Task: estimate the r²SCAN ΔSCF result for a Ga atom (with a share of the trapped electrons; neighbours O at 1.80 and 1.93 Å; nearest metal In at 2.66 Å; 1.65 Å from the defect) at an O vacancy holding one H (charge -1; as H on metal; the missing O was bonded to 1 In and 2 Ga; nearest metals Ga at 1.6 Å, Ga at 1.8 Å, In at 2.3 Å, Zn at 3.2 Å and Zn at 3.2 Å) in InGaZnO4 in a low-density amorphous state at 4.75 g/cm³ (remark: not checked against measurements; a learned potential made the glass; metals trap two of the electrons, and in HSE06 such forms are almost never as stable as charge +1; without the cell's charged background, about 0.2 eV higher per unit of positive charge).
Answer: Ga 2p binding energy relative to the average for gallium in the defect-free film -0.03 eV